Computed values

compound & symmetry & method & result \\
\hline
AgTlRbF3 & P21/m, monoclinic & r²SCAN & electron density-of-states effective mass 1.7 m_0; electron effective density of states (Nc) at 300 K 5.4e+19 cm^-3; E_CB2 − E_CB1 1.26 eV; effective hole mass 1.5 m_0; density of states effective mass of holes 4.7 m_0; effective density of states at the valence band edge at 300 K 2.5e+20 cm^-3 \\
AlCu5 & C2/m, monoclinic & r²SCAN & partial DOS of Cu 3d states at E_F per eV and Cu atom 0.095; partial DOS of Al 3p states at E_F per eV and Al atom 0.44 \\
Cr2Li4Si3O10 & C2/c, monoclinic & r2SCAN+U & volume 10.9 Å³ per atom \\
PtRuLaGe2 & P4/nmm, tetragonal & r²SCAN & density of states at the Fermi level with spin-orbit coupling 0.42 per eV per atom \\
GaIr2CaP & P4/nmm, tetragonal & r²SCAN & n(Ir 5d) per atom summed over filled states 8.1; mean energy of the filled iridium 5d states measured from the Fermi level -3.40 eV; n(Ga 4s) per atom summed over filled states 1.2; mean energy of the filled gallium 4s states measured from the Fermi level -7.16 eV; n(Ga 4p) per atom summed over filled states 2.2; mean energy of the filled gallium 4p states measured from the Fermi level -4.00 eV \\
AlNb2Zr & P4/mmm, tetragonal & r²SCAN & volume 18.6 Å³ per atom \\
Y2Pd4Al3 & Cmce & r²SCAN & partial DOS of Y 4d states at E_F per eV and Y atom 0.78; partial DOS of Pd 4d states at E_F per eV and Pd atom 0.21; partial DOS of Al 3p states at E_F per eV and Al atom 0.46 \\
Ag3K2CsP2 & R-3m, rhombohedral & HSE & calculated direct gap E_g^dir 1.61 eV; calculated band gap including spin-orbit coupling 1.58 eV \\
CeTlRb2Cl6 & P21/c, monoclinic & r2SCAN+U & formation energy per atom -2.23 eV per atom \\
Pd4MnTi & C2/m, monoclinic & r²SCAN & main component V_zz of the EFG tensor at Ti -1.86 ×10²¹ V/m²; electric field gradient asymmetry η at the titanium nucleus 0.97; Ti NQCC (absolute value) 11.1 MHz; highest NQR transition frequency for Ti 2.14 MHz; main component V_zz of the EFG tensor at Mn -1.85 ×10²¹ V/m²; electric field gradient asymmetry η at the manganese nucleus 0.39 \\
C9H14O3 & P-1, triclinic & r2SCAN+rVV10 & avg. Bader vol. (C) 10.1 Å^3; avg. Bader vol. (H) 5.8 Å^3; avg. Bader vol. (O) 16.0 Å^3 \\
YLaS3 & Pnma, orthorhombic & r2SCAN+rVV10 & first-order pressure coefficient of the electronic gap -18.7 meV/GPa; calculated dE_g/d ln V 1.30 eV; calculated volume deformation potential of the minimum direct band gap 1.30 eV; B 69.4 GPa \\